First-principles data

Calculations on gaseous MoCp⁻ (septet, anion of: (cyclopentadienyl)molybdenum) with PBE0-D3(BJ)//ωB97X-D3(BJ) (remark: the singlet is spin-contaminated, so the true gap may differ much) yield an electronic energy of the singlet relative to the septet of 0.81 eV.

Calculations on gaseous Mo(iPrCp)⁻ (septet, anion of: (isopropylcyclopentadienyl)molybdenum) with PBE0-D3(BJ)//ωB97X-D3(BJ) (remark: the singlet is spin-contaminated, so the true gap may differ much) yield an electronic energy of the singlet relative to the septet of 0.71 eV.